Calculated properties

* F_O in amorphous In-Ga-Zn-O (In:Ga:Zn = 1:3:2), mean over sites: HSE06 (relaxed in HSE06) (remark: a learned potential made the glass; not checked against measurements; a lower hop is often missed; one hop doesn't show how mobile it is; the sites that gave a value needn't be typical) lowest single-hop barrier (charge +1, F moves to another place) 1.63 eV
* interstitial O in amorphous InGaZnO4 (cooled at 3 K/ps), mean over sites: DFT-r2SCAN (remark: a learned potential made the glass; not checked against measurements; it may sooner change its charge at some sites; a lower hop is often missed) lowest single-hop barrier (charge -2, the spare oxide ion moves on) 0.74 eV
* an O vacancy in amorphous In-Sn-Zn oxide (In:Sn:Zn = 3:1:2), mean over sites: DD-PBE0 (remark: a learned potential made the glass; not checked against measurements) lowest single-hop barrier (charge +2, the vacancy moves) 0.66 eV